Computed values

rev-vdW-DF2 run on otherwise H-covered Si(110), band of the antisymmetric stretch of H bonded to two Si (one mode per cell) at the reacting site after the step SiH2CH3* → SiH* + CH4(g) (at two bonded surface atoms (Si-SiH2CH3 and Si-H)), 1.3 nm² cell (remark: not checked against measurements; the product may have lower forms) finished: integrated IR absorption intensity per cell, polarised along the surface normal = 54 km/mol
ωB97M-V//ωB97X-D3(BJ) run on gas-phase dissociative electron attachment e⁻ + WO2(NMe2)2 → WO(NMe2)2⁻ + O (remark: not checked against measurements) finished: 0 K thermochemical limit for the reaction = 6.71 eV